HSE06 predicts that Mg2NiAu [Fm-3m] (on the lattice of Mg2NiCu) has a calculated Eg of 0.00 eV.